DFT results

Crystal, Case, Functional, Remark, O 1s core-level shift (CLS) from the mean O binding energy in the pristine film [eV]
amorphous InGaZnO_x (In/Ga/Zn molar ratio 2/1/3), "O atom (neighbours Ga at 1.89 Å (which has 4 O), Zn at 2.07 Å (5 O), Zn at 2.09 Å (4 O), In at 2.20 Å (6 O)), pristine, quenched model 5", LAK ΔSCF on r²SCAN geometries, not checked against measurements; a learned potential made the glass, -0.12